DFT results

formula	symmetry	functional	bandgap calculated with the HSE06 hybrid functional [eV]
layered FeLiO₂	R3̄m	DFT-HSE06	2.79